Relaxed structures from a DFT study of Ge at the Σ9 (114)[1-10] symmetric tilt grain boundary in fcc Rh

They can include metastable forms and reference structures, such as a clean host or a free molecule. Learned potentials proposed many of the starting structures, and made any amorphous part.

A periodic cell (GeRh215), relaxed in r2SCAN with the first 32 atoms held:
216
Lattice="10.7498 0 0 5.3749 11.4019 0 0 0 24.5042" pbc="T T T"
Rh 3.359 2.843 0.064
Rh 6.047 2.843 0.064
Rh 8.734 2.843 0.064
Rh 11.422 2.843 0.064
Rh 6.047 10.683 0.658
Rh 8.734 10.683 0.658
Rh 11.422 10.683 0.658
Rh 14.109 10.683 0.658
Rh 3.359 6.33 1.08
Rh 6.047 6.33 1.08
Rh 8.734 6.33 1.08
Rh 11.422 6.33 1.08
Rh 2.016 1.375 1.727
Rh 4.703 1.375 1.727
Rh 7.39 1.375 1.727
Rh 10.078 1.375 1.727
Rh 3.359 7.076 22.777
Rh 6.047 7.076 22.777
Rh 8.734 7.076 22.777
Rh 11.422 7.076 22.777
Rh 2.016 0.629 23.424
Rh 4.703 0.629 23.424
Rh 7.39 0.629 23.424
Rh 10.078 0.629 23.424
Rh 4.703 4.982 23.847
Rh 7.39 4.982 23.847
Rh 10.078 4.982 23.847
Rh 12.766 4.982 23.847
Rh 4.703 8.544 24.44
Rh 7.39 8.544 24.44
Rh 10.078 8.544 24.44
Rh 12.766 8.544 24.44
Rh 2.014 4.121 2.226
Rh 4.701 4.123 2.227
Rh 7.39 4.123 2.228
Rh 10.077 4.121 2.227
Rh 6.045 8.623 2.239
Rh 8.733 8.625 2.239
Rh 11.421 8.625 2.239
Rh 14.107 8.624 2.239
Rh 6.047 11.062 3.197
Rh 8.734 11.063 3.198
Rh 11.421 11.063 3.198
Rh 14.109 11.063 3.197
Rh 4.703 6.622 3.374
Rh 7.391 6.622 3.374
Rh 10.078 6.621 3.373
Rh 12.765 6.621 3.373
Rh 3.358 2.268 3.846
Rh 6.046 2.269 3.847
Rh 8.735 2.268 3.845
Rh 11.421 2.266 3.846
Rh 4.702 9.166 4.441
Rh 7.39 9.166 4.441
Rh 10.077 9.166 4.442
Rh 12.765 9.166 4.442
Rh 3.358 4.727 4.655
Rh 6.046 4.727 4.657
Rh 8.734 4.727 4.656
Rh 11.421 4.723 4.65
Rh 2.016 0.381 5.327
Rh 4.703 0.38 5.327
Rh 7.39 0.38 5.327
Rh 10.078 0.381 5.327
Rh 6.046 7.227 5.626
Rh 8.734 7.228 5.627
Rh 11.421 7.223 5.627
Rh 14.109 7.228 5.627
Rh 2.014 2.85 6.133
Rh 4.701 2.852 6.129
Rh 7.392 2.852 6.129
Rh 10.08 2.85 6.133
Rh 6.046 9.882 6.623
Rh 8.732 9.88 6.623
Rh 11.421 9.879 6.623
Rh 14.11 9.88 6.623
Rh 4.703 5.326 6.926
Rh 7.39 5.326 6.926
Rh 10.075 5.319 6.921
Rh 12.767 5.32 6.921
Rh 0.672 0.979 7.604
Rh 3.361 0.977 7.604
Rh 6.047 0.978 7.6
Rh 8.733 0.977 7.604
Rh 4.703 7.94 7.808
Rh 7.391 7.94 7.807
Rh 10.084 7.937 7.809
Rh 12.759 7.937 7.809
Rh 3.355 3.44 8.409
Rh 6.047 3.436 8.407
Rh 8.739 3.44 8.408
Rh 11.422 3.445 8.435
Rh 7.389 10.485 8.876
Rh 10.079 10.486 8.873
Rh 12.763 10.486 8.873
Rh 15.453 10.484 8.876
Rh 3.364 6.047 9.056
Rh 6.046 6.041 9.056
Rh 8.729 6.047 9.056
Rh 11.421 6.056 9.07
Rh 2.015 1.587 10.025
Rh 4.704 1.576 10.026
Rh 7.391 1.577 10.025
Rh 10.08 1.587 10.024
Rh 6.047 8.484 10.007
Rh 8.733 8.483 10.011
Rh 11.422 8.468 10.012
Rh 14.111 8.484 10.011
Rh 4.704 4.316 10.526
Rh 7.39 4.316 10.527
Rh 10.067 4.353 10.553
Rh 12.777 4.354 10.554
Rh 6.046 10.773 11.173
Rh 8.736 10.788 11.159
Rh 11.421 10.768 11.172
Rh 14.106 10.788 11.159
Rh 3.425 6.425 11.592
Rh 6.047 6.423 11.601
Rh 8.668 6.425 11.592
Ge 11.42 6.411 11.6
Rh 3.36 2.849 12.192
Rh 6.046 2.85 12.188
Rh 8.732 2.849 12.191
Rh 11.421 2.84 12.18
Rh 10.083 8.502 12.316
Rh 12.759 8.501 12.316
Rh 4.698 8.572 12.314
Rh 7.394 8.571 12.314
Rh 2.018 0.71 12.91
Rh 4.706 0.708 12.914
Rh 7.386 0.708 12.914
Rh 10.073 0.71 12.91
Rh 4.702 5.059 13.341
Rh 7.391 5.06 13.342
Rh 10.079 5.109 13.309
Rh 12.764 5.109 13.31
Rh 6.046 10.021 13.982
Rh 8.742 10.018 13.973
Rh 11.421 10.011 13.97
Rh 14.1 10.017 13.973
Rh 2.009 2.777 14.482
Rh 4.702 2.767 14.493
Rh 7.392 2.767 14.493
Rh 10.084 2.777 14.482
Rh 6.048 7.276 14.475
Rh 8.718 7.28 14.5
Rh 11.422 7.288 14.535
Rh 14.127 7.28 14.5
Rh 2.019 0.333 15.447
Rh 10.075 0.333 15.447
Rh 4.705 0.333 15.45
Rh 7.389 0.333 15.45
Rh 3.357 4.773 15.624
Rh 6.047 4.774 15.629
Rh 8.736 4.773 15.624
Rh 11.421 4.78 15.609
Rh 4.702 9.137 16.096
Rh 7.393 9.137 16.096
Rh 10.078 9.134 16.098
Rh 12.766 9.134 16.098
Rh 3.357 2.231 16.693
Rh 6.047 2.232 16.696
Rh 8.735 2.231 16.693
Rh 11.421 2.233 16.688
Rh 4.702 6.675 16.903
Rh 7.389 6.675 16.903
Rh 10.075 6.67 16.904
Rh 12.766 6.67 16.904
Rh 6.046 11.023 17.58
Rh 8.733 11.022 17.582
Rh 11.421 11.02 17.582
Rh 14.109 11.021 17.582
Rh 2.014 4.172 17.875
Rh 4.7 4.174 17.876
Rh 7.393 4.174 17.876
Rh 10.08 4.172 17.876
Rh 6.047 8.549 18.375
Rh 8.735 8.549 18.38
Rh 11.421 8.548 18.38
Rh 14.108 8.549 18.379
Rh 2.014 1.524 18.878
Rh 4.701 1.522 18.878
Rh 7.391 1.521 18.878
Rh 10.079 1.524 18.877
Rh 3.359 6.076 19.177
Rh 6.047 6.076 19.176
Rh 8.734 6.076 19.177
Rh 11.422 6.076 19.177
Rh 7.39 10.424 19.854
Rh 10.078 10.424 19.854
Rh 12.766 10.424 19.854
Rh 15.453 10.424 19.854
Rh 3.359 3.463 20.061
Rh 6.046 3.464 20.057
Rh 8.734 3.463 20.061
Rh 11.421 3.463 20.061
Rh 4.702 7.965 20.659
Rh 7.389 7.965 20.659
Rh 10.077 7.966 20.661
Rh 12.764 7.966 20.661
Rh 0.671 0.919 21.13
Rh 3.358 0.918 21.131
Rh 6.046 0.919 21.129
Rh 8.734 0.918 21.131
Rh 4.703 5.359 21.308
Rh 7.389 5.359 21.308
Rh 10.077 5.36 21.307
Rh 12.765 5.36 21.307
Rh 2.015 2.922 22.265
Rh 4.702 2.922 22.264
Rh 7.39 2.922 22.264
Rh 10.077 2.922 22.265
Rh 6.045 9.821 22.28
Rh 8.732 9.821 22.281
Rh 11.42 9.823 22.279
Rh 14.108 9.822 22.281

A periodic cell (GeRh215), relaxed in r2SCAN with the first 32 atoms held:
216
Lattice="10.7498 0 0 5.3749 11.4019 0 0 0 24.5042" pbc="T T T"
Rh 3.359 2.843 0.064
Rh 6.047 2.843 0.064
Rh 8.734 2.843 0.064
Rh 11.422 2.843 0.064
Rh 6.047 10.683 0.658
Rh 8.734 10.683 0.658
Rh 11.422 10.683 0.658
Rh 14.109 10.683 0.658
Rh 3.359 6.33 1.08
Rh 6.047 6.33 1.08
Rh 8.734 6.33 1.08
Rh 11.422 6.33 1.08
Rh 2.016 1.375 1.727
Rh 4.703 1.375 1.727
Rh 7.39 1.375 1.727
Rh 10.078 1.375 1.727
Rh 3.359 7.076 22.777
Rh 6.047 7.076 22.777
Rh 8.734 7.076 22.777
Rh 11.422 7.076 22.777
Rh 2.016 0.629 23.424
Rh 4.703 0.629 23.424
Rh 7.39 0.629 23.424
Rh 10.078 0.629 23.424
Rh 4.703 4.982 23.847
Rh 7.39 4.982 23.847
Rh 10.078 4.982 23.847
Rh 12.766 4.982 23.847
Rh 4.703 8.544 24.44
Rh 7.39 8.544 24.44
Rh 10.078 8.544 24.44
Rh 12.766 8.544 24.44
Rh 2.014 4.119 2.225
Rh 4.699 4.121 2.236
Rh 7.392 4.122 2.235
Rh 10.079 4.12 2.223
Rh 6.046 8.626 2.24
Rh 8.735 8.624 2.24
Rh 11.421 8.623 2.24
Rh 14.106 8.624 2.24
Rh 6.047 11.061 3.2
Rh 8.736 11.059 3.197
Rh 11.422 11.06 3.198
Rh 14.109 11.059 3.197
Rh 4.704 6.625 3.373
Rh 7.39 6.625 3.373
Rh 10.079 6.617 3.377
Rh 12.764 6.617 3.377
Rh 3.357 2.258 3.848
Rh 6.047 2.263 3.845
Rh 8.736 2.258 3.848
Rh 11.422 2.263 3.849
Rh 4.702 9.162 4.444
Rh 7.391 9.162 4.444
Rh 10.078 9.16 4.446
Rh 12.764 9.16 4.446
Rh 3.366 4.72 4.632
Rh 6.046 4.723 4.644
Rh 8.726 4.72 4.633
Rh 11.421 4.719 4.66
Rh 2.021 0.369 5.33
Rh 4.707 0.374 5.329
Rh 7.387 0.374 5.329
Rh 10.073 0.369 5.33
Rh 6.047 7.223 5.628
Rh 8.735 7.219 5.627
Rh 11.421 7.224 5.632
Rh 14.108 7.219 5.627
Rh 2.016 2.847 6.128
Rh 4.704 2.849 6.125
Rh 7.39 2.848 6.125
Rh 10.078 2.847 6.128
Rh 6.047 9.886 6.628
Rh 8.736 9.876 6.628
Rh 11.421 9.868 6.633
Rh 14.108 9.876 6.628
Rh 4.702 5.321 6.915
Rh 7.391 5.32 6.915
Rh 10.084 5.317 6.93
Rh 12.759 5.317 6.93
Rh 0.672 0.972 7.599
Rh 3.359 0.979 7.601
Rh 6.047 0.969 7.603
Rh 8.735 0.979 7.601
Rh 4.701 7.939 7.806
Rh 7.393 7.939 7.806
Rh 10.076 7.917 7.826
Rh 12.767 7.916 7.825
Rh 3.362 3.435 8.405
Rh 6.047 3.433 8.408
Rh 8.732 3.435 8.405
Rh 11.422 3.431 8.416
Rh 7.394 10.48 8.878
Rh 10.079 10.475 8.881
Rh 12.764 10.475 8.881
Rh 15.45 10.48 8.878
Ge 11.422 6.043 9.047
Rh 3.397 6.031 9.055
Rh 6.047 6.043 9.056
Rh 8.696 6.03 9.054
Rh 2.018 1.581 10.029
Rh 4.705 1.583 10.029
Rh 7.391 1.582 10.029
Rh 10.078 1.581 10.028
Rh 6.048 8.482 10.013
Rh 8.733 8.474 10.02
Rh 11.422 8.481 10.02
Rh 14.112 8.475 10.02
Rh 4.706 4.323 10.534
Rh 7.389 4.323 10.534
Rh 10.067 4.345 10.516
Rh 12.777 4.345 10.517
Rh 6.047 10.781 11.168
Rh 8.736 10.778 11.171
Rh 11.421 10.776 11.181
Rh 14.108 10.777 11.171
Rh 11.422 6.419 11.55
Rh 3.365 6.426 11.6
Rh 6.047 6.424 11.601
Rh 8.729 6.426 11.6
Rh 3.359 2.859 12.187
Rh 6.046 2.856 12.196
Rh 8.733 2.859 12.187
Rh 11.421 2.867 12.178
Rh 4.701 8.564 12.317
Rh 7.391 8.564 12.318
Rh 10.083 8.553 12.327
Rh 12.759 8.553 12.327
Rh 2.014 0.724 12.907
Rh 4.7 0.724 12.912
Rh 7.392 0.724 12.912
Rh 10.078 0.724 12.907
Rh 4.703 5.077 13.335
Rh 7.391 5.075 13.335
Rh 10.083 5.083 13.326
Rh 12.761 5.083 13.326
Rh 6.046 10.032 13.977
Rh 8.731 10.031 13.98
Rh 11.421 10.03 13.978
Rh 14.111 10.032 13.979
Rh 2.013 2.786 14.487
Rh 4.701 2.781 14.493
Rh 7.393 2.781 14.493
Rh 10.081 2.785 14.487
Rh 6.047 7.282 14.478
Rh 8.736 7.286 14.477
Rh 11.422 7.282 14.491
Rh 14.108 7.287 14.478
Rh 2.016 0.346 15.447
Rh 4.703 0.344 15.45
Rh 7.391 0.344 15.45
Rh 10.078 0.346 15.447
Rh 3.359 4.786 15.626
Rh 6.047 4.784 15.626
Rh 8.735 4.785 15.625
Rh 11.422 4.788 15.622
Rh 4.704 9.139 16.096
Rh 7.391 9.139 16.096
Rh 10.078 9.141 16.098
Rh 12.766 9.141 16.097
Rh 3.358 2.241 16.696
Rh 6.047 2.241 16.696
Rh 8.736 2.241 16.696
Rh 11.422 2.241 16.693
Rh 4.703 6.68 16.903
Rh 7.39 6.681 16.903
Rh 10.077 6.681 16.903
Rh 12.765 6.681 16.903
Rh 6.046 11.027 17.578
Rh 8.733 11.027 17.579
Rh 11.421 11.026 17.579
Rh 14.109 11.027 17.579
Rh 2.015 4.181 17.878
Rh 4.703 4.181 17.878
Rh 7.392 4.181 17.877
Rh 10.079 4.181 17.877
Rh 6.047 8.554 18.378
Rh 8.734 8.554 18.378
Rh 11.421 8.555 18.379
Rh 14.109 8.554 18.378
Rh 2.014 1.526 18.878
Rh 4.702 1.525 18.878
Rh 7.391 1.525 18.878
Rh 10.078 1.526 18.878
Rh 3.359 6.082 19.178
Rh 6.047 6.082 19.177
Rh 8.734 6.082 19.177
Rh 11.422 6.082 19.177
Rh 7.391 10.428 19.853
Rh 10.078 10.428 19.854
Rh 12.766 10.428 19.854
Rh 15.454 10.428 19.853
Rh 3.359 3.466 20.06
Rh 6.046 3.466 20.059
Rh 8.734 3.466 20.06
Rh 11.421 3.466 20.061
Rh 4.702 7.97 20.66
Rh 7.389 7.97 20.66
Rh 10.077 7.97 20.66
Rh 12.764 7.97 20.66
Rh 0.671 0.921 21.131
Rh 3.359 0.921 21.13
Rh 6.046 0.922 21.13
Rh 8.734 0.921 21.131
Rh 4.703 5.362 21.307
Rh 7.39 5.362 21.308
Rh 10.077 5.362 21.307
Rh 12.765 5.362 21.307
Rh 2.015 2.924 22.264
Rh 4.702 2.924 22.264
Rh 7.39 2.924 22.264
Rh 10.077 2.924 22.264
Rh 6.046 9.823 22.28
Rh 8.733 9.823 22.282
Rh 11.421 9.824 22.279
Rh 14.108 9.823 22.282

A periodic cell (GeRh215), relaxed in r2SCAN with the first 32 atoms held:
216
Lattice="10.7498 0 0 5.3749 11.4019 0 0 0 24.5042" pbc="T T T"
Rh 3.359 2.843 0.064
Rh 6.047 2.843 0.064
Rh 8.734 2.843 0.064
Rh 11.422 2.843 0.064
Rh 6.047 10.683 0.658
Rh 8.734 10.683 0.658
Rh 11.422 10.683 0.658
Rh 14.109 10.683 0.658
Rh 3.359 6.33 1.08
Rh 6.047 6.33 1.08
Rh 8.734 6.33 1.08
Rh 11.422 6.33 1.08
Rh 2.016 1.375 1.727
Rh 4.703 1.375 1.727
Rh 7.39 1.375 1.727
Rh 10.078 1.375 1.727
Rh 3.359 7.076 22.777
Rh 6.047 7.076 22.777
Rh 8.734 7.076 22.777
Rh 11.422 7.076 22.777
Rh 2.016 0.629 23.424
Rh 4.703 0.629 23.424
Rh 7.39 0.629 23.424
Rh 10.078 0.629 23.424
Rh 4.703 4.982 23.847
Rh 7.39 4.982 23.847
Rh 10.078 4.982 23.847
Rh 12.766 4.982 23.847
Rh 4.703 8.544 24.44
Rh 7.39 8.544 24.44
Rh 10.078 8.544 24.44
Rh 12.766 8.544 24.44
Rh 2.013 4.123 2.228
Rh 4.701 4.125 2.227
Rh 7.389 4.124 2.228
Rh 10.078 4.123 2.227
Rh 6.045 8.625 2.239
Rh 8.734 8.626 2.238
Rh 11.42 8.626 2.24
Rh 14.107 8.626 2.238
Rh 6.047 11.064 3.196
Rh 8.735 11.063 3.198
Rh 11.422 11.064 3.198
Rh 14.108 11.063 3.197
Rh 4.7 6.627 3.38
Rh 7.393 6.627 3.38
Rh 10.079 6.624 3.374
Rh 12.763 6.624 3.374
Rh 3.359 2.269 3.843
Rh 6.047 2.27 3.843
Rh 8.734 2.269 3.842
Rh 11.422 2.273 3.843
Rh 4.703 9.17 4.441
Rh 7.389 9.169 4.441
Rh 10.077 9.166 4.444
Rh 12.766 9.165 4.445
Rh 3.359 4.726 4.648
Rh 8.733 4.726 4.648
Rh 6.046 4.728 4.653
Rh 11.421 4.73 4.662
Rh 2.014 0.384 5.323
Rh 4.703 0.381 5.329
Rh 7.39 0.381 5.329
Rh 10.08 0.384 5.323
Rh 6.047 7.226 5.624
Rh 8.732 7.226 5.624
Rh 11.422 7.229 5.637
Rh 14.111 7.226 5.625
Rh 2.019 2.855 6.129
Rh 4.705 2.857 6.125
Rh 7.389 2.857 6.126
Rh 10.074 2.855 6.129
Rh 6.047 9.883 6.624
Rh 8.731 9.883 6.622
Rh 11.421 9.878 6.62
Rh 14.111 9.884 6.622
Rh 4.7 5.329 6.927
Rh 7.392 5.329 6.927
Rh 10.078 5.332 6.931
Rh 12.765 5.332 6.931
Rh 0.672 0.992 7.6
Rh 3.354 0.992 7.587
Rh 6.047 0.981 7.604
Rh 8.74 0.992 7.587
Rh 4.702 7.943 7.807
Rh 7.392 7.942 7.807
Rh 10.075 7.952 7.828
Rh 12.768 7.953 7.828
Rh 3.359 3.445 8.41
Rh 6.047 3.434 8.412
Rh 8.735 3.445 8.41
Rh 11.422 3.447 8.407
Rh 7.39 10.492 8.869
Rh 10.072 10.487 8.868
Rh 12.771 10.486 8.867
Rh 15.453 10.492 8.869
Rh 3.362 6.049 9.065
Rh 6.046 6.042 9.057
Rh 8.73 6.049 9.065
Rh 11.421 6.051 9.067
Rh 2.016 1.587 10.016
Rh 4.705 1.575 10.027
Rh 7.39 1.575 10.026
Rh 10.08 1.588 10.017
Rh 6.047 8.479 10.012
Rh 8.708 8.494 10.02
Ge 11.422 8.482 10.015
Rh 14.137 8.494 10.02
Rh 4.705 4.323 10.531
Rh 7.389 4.323 10.532
Rh 10.079 4.328 10.537
Rh 12.764 4.328 10.537
Rh 11.421 10.76 11.141
Rh 6.046 10.782 11.163
Rh 8.726 10.793 11.16
Rh 14.116 10.793 11.16
Rh 3.363 6.416 11.6
Rh 6.046 6.418 11.6
Rh 8.729 6.415 11.6
Rh 11.421 6.423 11.584
Rh 3.36 2.846 12.188
Rh 6.046 2.844 12.189
Rh 8.732 2.846 12.188
Rh 11.421 2.849 12.19
Rh 4.701 8.555 12.322
Rh 7.391 8.555 12.322
Rh 10.074 8.564 12.282
Rh 12.767 8.565 12.28
Rh 2.014 0.711 12.913
Rh 4.707 0.705 12.914
Rh 7.385 0.705 12.914
Rh 10.077 0.71 12.913
Rh 4.702 5.065 13.333
Rh 7.391 5.065 13.334
Rh 10.075 5.072 13.342
Rh 12.768 5.072 13.342
Rh 6.046 10.02 13.98
Rh 8.735 10.02 13.979
Rh 11.42 10.013 13.964
Rh 14.106 10.02 13.979
Rh 2.015 2.771 14.491
Rh 4.703 2.77 14.491
Rh 7.39 2.77 14.491
Rh 10.078 2.771 14.491
Rh 6.047 7.275 14.474
Rh 8.732 7.272 14.486
Rh 11.422 7.277 14.451
Rh 14.111 7.272 14.487
Rh 2.017 0.333 15.45
Rh 4.705 0.332 15.45
Rh 7.389 0.332 15.45
Rh 10.076 0.333 15.45
Rh 3.359 4.772 15.627
Rh 6.047 4.773 15.625
Rh 8.734 4.772 15.627
Rh 11.422 4.776 15.624
Rh 4.703 9.129 16.096
Rh 7.392 9.129 16.096
Rh 10.081 9.128 16.095
Rh 12.763 9.128 16.094
Rh 3.359 2.23 16.696
Rh 6.047 2.231 16.696
Rh 8.733 2.23 16.696
Rh 11.421 2.229 16.696
Rh 4.702 6.671 16.901
Rh 7.389 6.671 16.901
Rh 10.078 6.672 16.903
Rh 12.763 6.671 16.903
Rh 6.046 11.019 17.579
Rh 8.734 11.018 17.58
Rh 11.421 11.018 17.579
Rh 14.108 11.018 17.58
Rh 2.015 4.171 17.878
Rh 4.702 4.172 17.878
Rh 7.391 4.173 17.878
Rh 10.078 4.171 17.878
Rh 6.046 8.547 18.377
Rh 8.735 8.547 18.378
Rh 11.421 8.546 18.378
Rh 14.108 8.547 18.377
Rh 2.015 1.519 18.879
Rh 4.702 1.519 18.879
Rh 7.39 1.519 18.879
Rh 10.077 1.519 18.879
Rh 3.359 6.075 19.176
Rh 6.047 6.075 19.176
Rh 8.734 6.075 19.175
Rh 11.422 6.075 19.177
Rh 7.39 10.422 19.853
Rh 10.078 10.423 19.854
Rh 12.765 10.423 19.855
Rh 15.453 10.422 19.854
Rh 3.359 3.461 20.061
Rh 6.046 3.461 20.062
Rh 8.734 3.461 20.061
Rh 11.421 3.461 20.061
Rh 4.702 7.965 20.658
Rh 7.389 7.965 20.658
Rh 10.077 7.965 20.66
Rh 12.764 7.965 20.66
Rh 0.671 0.917 21.132
Rh 3.358 0.917 21.131
Rh 6.046 0.917 21.131
Rh 8.734 0.917 21.131
Rh 4.702 5.359 21.307
Rh 7.39 5.359 21.307
Rh 10.077 5.359 21.308
Rh 12.765 5.359 21.308
Rh 2.015 2.922 22.265
Rh 4.702 2.922 22.265
Rh 7.39 2.922 22.265
Rh 10.077 2.922 22.265
Rh 6.045 9.82 22.283
Rh 8.732 9.82 22.28
Rh 11.42 9.822 22.284
Rh 14.107 9.82 22.279

A periodic cell (GeRh215), relaxed in r2SCAN with the first 32 atoms held:
216
Lattice="10.7498 0 0 5.3749 11.4019 0 0 0 24.5042" pbc="T T T"
Rh 3.359 2.843 0.064
Rh 6.047 2.843 0.064
Rh 8.734 2.843 0.064
Rh 11.422 2.843 0.064
Rh 6.047 10.683 0.658
Rh 8.734 10.683 0.658
Rh 11.422 10.683 0.658
Rh 14.109 10.683 0.658
Rh 3.359 6.33 1.08
Rh 6.047 6.33 1.08
Rh 8.734 6.33 1.08
Rh 11.422 6.33 1.08
Rh 2.016 1.375 1.727
Rh 4.703 1.375 1.727
Rh 7.39 1.375 1.727
Rh 10.078 1.375 1.727
Rh 3.359 7.076 22.777
Rh 6.047 7.076 22.777
Rh 8.734 7.076 22.777
Rh 11.422 7.076 22.777
Rh 2.016 0.629 23.424
Rh 4.703 0.629 23.424
Rh 7.39 0.629 23.424
Rh 10.078 0.629 23.424
Rh 4.703 4.982 23.847
Rh 7.39 4.982 23.847
Rh 10.078 4.982 23.847
Rh 12.766 4.982 23.847
Rh 4.703 8.544 24.44
Rh 7.39 8.544 24.44
Rh 10.078 8.544 24.44
Rh 12.766 8.544 24.44
Rh 2.014 4.124 2.224
Rh 4.702 4.123 2.226
Rh 7.389 4.123 2.226
Rh 10.076 4.125 2.223
Rh 6.045 8.626 2.244
Rh 8.731 8.626 2.24
Rh 11.42 8.625 2.239
Rh 14.109 8.626 2.24
Rh 6.047 11.064 3.198
Rh 8.733 11.065 3.198
Rh 11.422 11.064 3.198
Rh 14.11 11.064 3.198
Rh 4.702 6.625 3.376
Rh 7.391 6.625 3.377
Rh 10.079 6.625 3.375
Rh 12.764 6.625 3.375
Rh 3.359 2.268 3.842
Rh 6.047 2.268 3.843
Rh 8.735 2.269 3.841
Rh 11.421 2.27 3.841
Rh 4.7 9.169 4.447
Rh 7.393 9.169 4.447
Rh 10.078 9.166 4.441
Rh 12.765 9.167 4.441
Rh 3.358 4.728 4.648
Rh 6.046 4.727 4.65
Rh 8.734 4.728 4.648
Rh 11.421 4.731 4.65
Rh 2.014 0.382 5.33
Rh 4.702 0.378 5.328
Rh 7.391 0.378 5.329
Rh 10.08 0.383 5.33
Rh 6.047 7.227 5.629
Rh 8.737 7.229 5.63
Rh 11.422 7.234 5.638
Rh 14.106 7.229 5.63
Rh 2.012 2.854 6.12
Rh 4.701 2.851 6.124
Rh 7.392 2.851 6.124
Rh 10.081 2.854 6.12
Rh 6.047 9.875 6.627
Rh 8.729 9.875 6.62
Rh 11.422 9.881 6.628
Rh 14.114 9.876 6.62
Rh 4.703 5.325 6.921
Rh 7.391 5.324 6.921
Rh 10.079 5.329 6.922
Rh 12.764 5.329 6.922
Rh 0.672 0.983 7.612
Rh 3.355 0.983 7.599
Rh 6.047 0.977 7.595
Rh 8.739 0.983 7.599
Rh 4.701 7.937 7.814
Rh 7.393 7.937 7.814
Rh 10.088 7.949 7.83
Rh 12.756 7.949 7.83
Rh 3.353 3.446 8.39
Rh 6.047 3.438 8.402
Rh 8.741 3.446 8.39
Rh 11.422 3.453 8.404
Rh 7.394 10.478 8.878
Rh 10.063 10.49 8.882
Rh 12.781 10.49 8.882
Rh 15.45 10.478 8.877
Rh 3.356 6.035 9.048
Rh 8.737 6.035 9.049
Rh 6.047 6.038 9.052
Rh 11.421 6.042 9.06
Rh 2.016 1.574 10.028
Rh 4.688 1.617 10.016
Rh 7.405 1.617 10.015
Rh 10.077 1.573 10.03
Rh 6.047 8.473 10.02
Rh 8.739 8.462 10.02
Rh 14.106 8.462 10.02
Rh 11.422 8.547 10.083
Rh 4.704 4.321 10.521
Rh 7.391 4.321 10.521
Rh 10.077 4.315 10.527
Rh 12.767 4.315 10.527
Ge 11.421 10.967 11.03
Rh 8.717 10.728 11.183
Rh 14.127 10.726 11.184
Rh 6.046 10.773 11.172
Rh 3.36 6.396 11.586
Rh 6.047 6.406 11.596
Rh 8.733 6.396 11.586
Rh 11.421 6.417 11.595
Rh 3.36 2.849 12.192
Rh 8.733 2.849 12.192
Rh 11.421 2.85 12.189
Rh 6.046 2.854 12.196
Rh 4.707 8.532 12.332
Rh 7.386 8.532 12.332
Rh 10.066 8.521 12.349
Rh 12.776 8.52 12.349
Rh 2.018 0.714 12.91
Rh 4.709 0.681 12.861
Rh 7.383 0.681 12.859
Rh 10.074 0.714 12.91
Rh 4.702 5.065 13.336
Rh 7.392 5.065 13.336
Rh 10.08 5.07 13.336
Rh 12.763 5.07 13.336
Rh 6.046 10.025 13.977
Rh 8.73 10.027 13.978
Rh 11.421 10.002 13.984
Rh 14.112 10.027 13.977
Rh 2.017 2.774 14.492
Rh 4.704 2.768 14.491
Rh 7.389 2.768 14.491
Rh 10.076 2.774 14.492
Rh 6.048 7.274 14.477
Rh 8.733 7.271 14.498
Rh 11.422 7.276 14.49
Rh 14.112 7.271 14.5
Rh 2.015 0.337 15.449
Rh 4.707 0.337 15.435
Rh 7.385 0.338 15.434
Rh 10.077 0.337 15.448
Rh 3.359 4.773 15.627
Rh 6.047 4.774 15.63
Rh 8.734 4.774 15.627
Rh 11.422 4.773 15.629
Rh 4.704 9.132 16.097
Rh 7.391 9.132 16.097
Rh 10.076 9.132 16.101
Rh 12.769 9.132 16.102
Rh 3.362 2.23 16.693
Rh 6.047 2.228 16.692
Rh 8.732 2.23 16.693
Rh 11.421 2.232 16.696
Rh 4.704 6.669 16.901
Rh 7.388 6.669 16.901
Rh 10.076 6.67 16.907
Rh 12.765 6.67 16.907
Rh 6.046 11.021 17.577
Rh 8.735 11.021 17.576
Rh 11.421 11.022 17.578
Rh 14.106 11.021 17.575
Rh 2.016 4.171 17.88
Rh 4.703 4.171 17.88
Rh 7.391 4.171 17.88
Rh 10.077 4.171 17.88
Rh 6.047 8.549 18.379
Rh 8.734 8.548 18.378
Rh 11.421 8.547 18.379
Rh 14.109 8.548 18.379
Rh 2.015 1.52 18.878
Rh 4.702 1.521 18.878
Rh 7.39 1.521 18.878
Rh 10.077 1.52 18.878
Rh 3.36 6.075 19.178
Rh 6.047 6.076 19.177
Rh 8.733 6.075 19.178
Rh 11.422 6.075 19.179
Rh 7.392 10.424 19.851
Rh 10.079 10.424 19.851
Rh 12.765 10.424 19.851
Rh 15.452 10.424 19.85
Rh 3.359 3.461 20.062
Rh 6.046 3.462 20.062
Rh 8.734 3.461 20.062
Rh 11.421 3.462 20.062
Rh 4.702 7.966 20.66
Rh 7.389 7.966 20.66
Rh 10.076 7.965 20.659
Rh 12.765 7.965 20.659
Rh 0.671 0.918 21.131
Rh 3.359 0.917 21.131
Rh 6.046 0.917 21.131
Rh 8.733 0.917 21.131
Rh 4.702 5.359 21.308
Rh 7.39 5.359 21.308
Rh 10.077 5.359 21.309
Rh 12.765 5.359 21.308
Rh 2.015 2.921 22.265
Rh 4.702 2.922 22.265
Rh 7.39 2.922 22.265
Rh 10.077 2.921 22.265
Rh 6.046 9.821 22.277
Rh 8.733 9.82 22.278
Rh 11.421 9.821 22.282
Rh 14.108 9.822 22.278
